Computed values

formula & case & functional & remark & quadrupole coupling C_Q of ¹⁷O [MHz] \\
\hline
melt-quenched amorphous InGaZnO$_4$ (quench rate 270 K/ps) & O atom (bonded to 2 In and 1 Ga; to 3 In and 1 Ga without the defect; 2.29 Å from the defect) at an O vacancy (charge 0; the missing O was bonded to 1 In and 2 Ga; nearest metals Ga at 1.7 Å, In at 2.0 Å, Ga at 2.1 Å, Ga at 3.0 Å and Zn at 3.3 Å) & HSE06 on r²SCAN geometries & such values missed their lab check; a learned potential made the glass & 4.36 \\